Simulation summary

## CeYCo6B4 (P6/mmm), +3% biaxial strain in the (0001) plane
PBEsol results
remark: doubtful
E_strained − E_unstrained: 19.48 meV/atom

## BaSrHfTiO6 (Pmmm), +1% biaxial strain in the (100) plane
r2SCAN results
E_strained − E_unstrained: 3.112 meV/atom
mean in-plane stress σ∥ (positive = tensile): 3.671 GPa

## YCd₄PO₄ (#123), +1.6% biaxial strain in the (001) plane
CHGNet 0.3.0 (machine-learned potential) results
E_strained − E_unstrained: 4.824 meV/atom
mean in-plane stress σ∥ (positive = tensile): 2.747 GPa

## Sn₄S₅Se₃ (#8), -1.6% biaxial strain in the (001) plane
SevenNet-0 (machine-learned potential) results
E_strained − E_unstrained: 2.841 meV/atom
mean in-plane stress σ∥ (positive = tensile): -1.142 GPa